Hg2ZnS2Se [No. 156], -2% [1-100] uniaxial strain
functional: PET-OMat-S (machine-learned potential)
strain energy Es: 1.558 meV atom⁻¹
applied uniaxial stress (σ > 0 for tension): -0.947 GPa

TaNbCo4 [No. 187], +2% (0001) biaxial strain, out-of-plane dimension fixed
functional: PET-OMat-S (machine-learned potential)
strain energy Es: 14.95 meV atom⁻¹
average in-plane stress (σxx + σyy)/2 (tensile > 0): 9.065 GPa

NbW2MoSi8 [No. 65], biaxially strained by -3% in the (100) plane
functional: r2SCAN meta-GGA
strain energy Es: 48.12 meV atom⁻¹
average in-plane stress (σxx + σyy)/2 (tensile > 0): -20.18 GPa

NbMoCN [No. 156], biaxially strained by +2.4% in the (0001) plane
functional: PET-MAD-S 1.6 (machine-learned potential)
strain energy Es: 19.65 meV atom⁻¹
average in-plane stress (σxx + σyy)/2 (tensile > 0): 12.00 GPa

TiVGe2Si2 [No. 5], [010], [100] shear strain component = +2.4%
functional: PET-MAD-S 1.6 (machine-learned potential)
strain energy Es: 2.755 meV atom⁻¹
shear stress τ: 2.595 GPa

InGaAl2O6 [No. 8], +1.5% [001] uniaxial strain
functional: PET-OMat-S (machine-learned potential)
remark: doubtful: it relaxed to a cell whose proportions differ from the given one's by over 8%
strain energy Es: 1.028 meV atom⁻¹
applied uniaxial stress (σ > 0 for tension): 1.604 GPa

ZnSiO3 (zinc metasilicate) [No. 155], under uniaxial strain of +3.6% in the [0001] direction, other dimensions fixed
functional: SevenNet-0 (machine-learned potential)
strain energy Es: 13.16 meV atom⁻¹
applied uniaxial stress (σ > 0 for tension): 12.76 GPa

4H-silicon carbide [No. 186], biaxially strained by -0.5% in the (0001) plane
functional: DFT-LDA
strain energy Es: 0.989 meV atom⁻¹
average in-plane stress (σxx + σyy)/2 (tensile > 0): -3.164 GPa

Sc2InN3 [No. 12], biaxially strained by +1.6% in the (001) plane
functional: PET-MAD-S 1.6 (machine-learned potential)
strain energy Es: 6.737 meV atom⁻¹
average in-plane stress (σxx + σyy)/2 (tensile > 0): 5.500 GPa

Cu4SnSiO8 [No. 10], +3% (001) biaxial strain, out-of-plane dimension fixed
functional: PET-OMat-S (machine-learned potential)
strain energy Es: 17.84 meV atom⁻¹
average in-plane stress (σxx + σyy)/2 (tensile > 0): 8.267 GPa

NbN (niobium nitride) [No. 109], biaxially strained by -1% in the (100) plane
functional: PET-OMat-S (machine-learned potential)
strain energy Es: 4.868 meV atom⁻¹
average in-plane stress (σxx + σyy)/2 (tensile > 0): -7.077 GPa

InGaN2 [No. 156], [0001], [1-100] shear strain component = +2.4%
functional: PET-OMat-S+D3(BJ) (machine-learned potential)
strain energy Es: 1.539 meV atom⁻¹
shear stress τ: 1.514 GPa